Crystal & Space group & Theory & Result \\
\hline
monoclinic InNp$_{3}$O$_{12}$Rb$_{2}$ & C2/m, monoclinic & r2SCAN & nearest-neighbour bond length d(Np–O) 1.92 Å; nearest-neighbour bond length d(In–O) 2.13 Å; nearest-neighbour bond length d(Rb–O) 3.21 Å \\
monoclinic Br$_{5}$GaNa$_{4}$ & C2/m, monoclinic & r2SCAN+rVV10 & nearest-neighbour bond length d(Na–Br) 2.94 Å; nearest-neighbour bond length d(Ga–Br) 3.07 Å \\
Ga7Al3 & P-1 & r2SCAN & nearest-neighbour spacing d(Ga–Ga) 2.62 Å; nearest-neighbour bond length d(Ga–Al) 2.68 Å \\
tetragonal CuMg$_{4}$Pt & I422, tetragonal & r2SCAN & nearest-neighbour bond length d(Pt–Cu) 2.65 Å; nearest-neighbour bond length d(Mg–Pt) 2.72 Å \\
hexagonal C$_{2}$GaMn$_{4}$P & P$\bar{6}$m2, hexagonal & r2SCAN & nearest-neighbour bond length d(Mn–C) 1.95 Å; nearest-neighbour bond length d(Mn–P) 2.35 Å; nearest-neighbour bond length d(Mn–Ga) 2.68 Å \\
rhombohedral Br$_{6}$Cu$_{2}$Li$_{3}$ & R$\bar{3}$m, rhombohedral & r2SCAN+rVV10 & nearest-neighbour bond length d(Cu–Br) 2.47 Å; nearest-neighbour bond length d(Li–Br) 2.70 Å \\
Co2PdPt2 & C2/m & r2SCAN & nearest-neighbour spacing d(Co–Co) 2.58 Å; nearest-neighbour bond length d(Co–Pt) 2.61 Å; nearest-neighbour bond length d(Pd–Pt) 2.68 Å \\
orthorhombic BaPdSe$_{4}$Y$_{2}$ & Cmcm, orthorhombic & r2SCAN+rVV10 & nearest-neighbour bond length d(Pd–Se) 2.55 Å; nearest-neighbour bond length d(Y–Se) 2.80 Å; nearest-neighbour bond length d(Ba–Se) 3.12 Å \\
trigonal As$_{4}$SnTe$_{7}$ & P$\bar{3}$m1, trigonal & r2SCAN+rVV10 & nearest-neighbour bond length d(As–Te) 2.83 Å; nearest-neighbour bond length d(Sn–Te) 3.09 Å \\
trigonal ordered Cs$_{1.5}$K$_{0.5}$NO$_{3}$ & P$\bar{3}$m1, trigonal & r2SCAN & nearest-neighbour bond length d(N–O) 1.34 Å; nearest-neighbour bond length d(K–O) 2.74 Å; nearest-neighbour bond length d(Cs–O) 3.10 Å \\
hexagonal BaCa$_{3}$Rh & P6$_{3}$/mmc, hexagonal & r2SCAN & nearest-neighbour bond length d(Ca–Rh) 2.78 Å; nearest-neighbour bond length d(Ba–Ca) 4.09 Å \\
Sr6PdAu2N & P21/c & r2SCAN & nearest-neighbour bond length d(Sr–N) 2.60 Å; nearest-neighbour bond length d(Sr–Pd) 3.02 Å; nearest-neighbour bond length d(Sr–Au) 3.17 Å \\